gaseous Mo(PF3)⁻, quartet, anion of: (trifluorophosphine)molybdenum; PBE0-D3(BJ)//ωB97X-D3(BJ) (remark: a ground state's spin is unsure); electronic energy of the sextet state with respect to the quartet state: -0.17 eV
gaseous W(CO)(NH3)⁻, quartet, anion of: ammine(carbonyl)tungsten; ωB97M-V//ωB97X-D3(BJ) (remark: spin-contaminated); electronic energy of the sextet state with respect to the quartet state: 0.33 eV
gaseous MoO⁻, quartet, anion of: molybdenum monoxide; PBE0-D3(BJ)//ωB97X-D3(BJ) (remark: a ground state's spin is unsure); electronic energy of the sextet state with respect to the quartet state: -0.10 eV
gaseous FeO(OH)2⁺, quartet, cation of: dihydroxooxoiron; B2GP-PLYP-D3(BJ)//ωB97X-D3(BJ) (remark: a ground state's spin is unsure); electronic energy of the sextet state with respect to the quartet state: -0.30 eV
gaseous CoOCl2, name: dichlorooxocobalt; B2GP-PLYP-D3(BJ)//ωB97X-D3(BJ); electronic energy of the sextet state with respect to the quartet state: 0.13 eV
gaseous OsI, name: osmium monoiodide; ωB97M-V//ωB97X-D3(BJ); electronic energy of the sextet state with respect to the quartet state: 0.20 eV
gaseous VI⁻, quartet, anion of: vanadium monoiodide; ωB97M-V//ωB97X-D3(BJ) (remark: a ground state's spin is unsure); electronic energy of the sextet state with respect to the quartet state: 0.21 eV
gaseous Mo(CO)⁻, quartet, anion of: carbonylmolybdenum; r2SCAN-D4//ωB97X-D3(BJ) (remark: a ground state's spin is unsure); electronic energy of the sextet state with respect to the quartet state: 0.05 eV; E$_{elec}$(S = 1/2) − E$_{elec}$(S = 3/2): 0.23 eV
gaseous FeO⁻, quartet, anion of: iron monoxide; B2GP-PLYP-D3(BJ)//ωB97X-D3(BJ); electronic energy of the sextet state with respect to the quartet state: 0.00 eV
gaseous Cr(acac)2⁻, quartet, anion of: bis(acetylacetonato)chromium; ωB97M-V//ωB97X-D3(BJ) (remark: spin-contaminated); electronic energy of the sextet state with respect to the quartet state: 0.27 eV
gaseous ReH3⁺, quartet, cation of: rhenium trihydride; r2SCAN-D4//ωB97X-D3(BJ); electronic energy of the sextet state with respect to the quartet state: 0.30 eV
gaseous CoOCl⁺, quartet, cation of: chlorooxocobalt; ωB97M-V//ωB97X-D3(BJ) (remark: a ground state's spin is unsure); electronic energy of the sextet state with respect to the quartet state: 0.06 eV
gaseous Mo(allyl), name: (allyl)molybdenum; PBE0-D3(BJ)//ωB97X-D3(BJ); electronic energy of the sextet state with respect to the quartet state: 0.30 eV
gaseous ReO, name: rhenium monoxide; ωB97M-V//ωB97X-D3(BJ) (remark: a ground state's spin is unsure; lacks the spin-orbit correction); electronic energy of the sextet state with respect to the quartet state: 0.22 eV
gaseous MoF(NH2)⁻, quartet, anion of: amidofluoromolybdenum; r2SCAN-D4//ωB97X-D3(BJ) (remark: a ground state's spin is unsure); electronic energy of the sextet state with respect to the quartet state: -0.07 eV
gaseous W(PF3)2⁺, quartet, cation of: bis(trifluorophosphine)tungsten; B2GP-PLYP-D3(BJ)//ωB97X-D3(BJ) (remark: a ground state's spin is unsure); electronic energy of the sextet state with respect to the quartet state: 0.18 eV
gaseous Nb(OEt)⁻, quartet, anion of: ethoxoniobium; ωB97M-V//ωB97X-D3(BJ); electronic energy of the sextet state with respect to the quartet state: 0.44 eV
gaseous Mn(MeCp)(CO)2⁺, quartet, cation of: dicarbonyl(methylcyclopentadienyl)manganese; B2GP-PLYP-D3(BJ)//ωB97X-D3(BJ); electronic energy of the sextet state with respect to the quartet state: 0.26 eV
gaseous ReH3⁻, quartet, anion of: rhenium trihydride; r2SCAN-D4//ωB97X-D3(BJ) (remark: the ion may have a lower form); electronic energy of the sextet state with respect to the quartet state: 0.01 eV
gaseous FeCpCl⁺, quartet, cation of: chloro(cyclopentadienyl)iron; ωB97M-V//ωB97X-D3(BJ) (remark: a ground state's spin is unsure; spin-contaminated); electronic energy of the sextet state with respect to the quartet state: 0.10 eV; E$_{elec}$(S = 1/2) − E$_{elec}$(S = 3/2): 0.37 eV
gaseous Mn(allyl)2, name: bis(allyl)manganese; B2GP-PLYP-D3(BJ)//ωB97X-D3(BJ) (remark: a ground state's spin is unsure; spin-contaminated); electronic energy of the sextet state with respect to the quartet state: 0.16 eV
gaseous CoO(OH)2, name: dihydroxooxocobalt; r2SCAN-D4//ωB97X-D3(BJ); electronic energy of the sextet state with respect to the quartet state: 0.76 eV
gaseous Mo(CO)(N2)⁻, quartet, anion of: carbonyl(dinitrogen)molybdenum; PBE0-D3(BJ)//ωB97X-D3(BJ) (remark: a ground state's spin is unsure); electronic energy of the sextet state with respect to the quartet state: 0.50 eV
gaseous RuBr3, name: ruthenium tribromide; PBE0-D3(BJ)//ωB97X-D3(BJ); electronic energy of the sextet state with respect to the quartet state: 0.21 eV; E$_{elec}$(S = 1/2) − E$_{elec}$(S = 3/2): 0.50 eV
gaseous W(CO)2⁺, quartet, cation of: dicarbonyltungsten; r2SCAN-D4//ωB97X-D3(BJ) (remark: a ground state's spin is unsure); electronic energy of the sextet state with respect to the quartet state: 0.32 eV
gaseous NbF⁻, quartet, anion of: niobium monofluoride; PBE0-D3(BJ)//ωB97X-D3(BJ) (remark: a ground state's spin is unsure); electronic energy of the sextet state with respect to the quartet state: 0.00 eV
gaseous Nb(SH)⁻, quartet, anion of: (sulfanyl)niobium; r2SCAN-D4//ωB97X-D3(BJ) (remark: a ground state's spin is unsure); electronic energy of the sextet state with respect to the quartet state: -0.22 eV
gaseous RuBr2⁺, quartet, cation of: ruthenium dibromide; ωB97M-V//ωB97X-D3(BJ) (remark: a ground state's spin is unsure); electronic energy of the sextet state with respect to the quartet state: 0.16 eV
gaseous W(NH2), name: amidotungsten; PBE0-D3(BJ)//ωB97X-D3(BJ) (remark: a ground state's spin is unsure); electronic energy of the sextet state with respect to the quartet state: -0.07 eV
gaseous W(OMe), name: methoxotungsten; r2SCAN-D4//ωB97X-D3(BJ) (remark: a ground state's spin is unsure); electronic energy of the sextet state with respect to the quartet state: -0.33 eV
gaseous Mo(C2H4)⁻, quartet, anion of: (ethylene)molybdenum; r2SCAN-D4//ωB97X-D3(BJ) (remark: a ground state's spin is unsure); electronic energy of the sextet state with respect to the quartet state: -0.06 eV
gaseous FeI2(CO)2⁺, quartet, rearranged, cation of: dicarbonyldiiodoiron; PBE0-D3(BJ)//ωB97X-D3(BJ); electronic energy of the sextet state with respect to the quartet state: 0.16 eV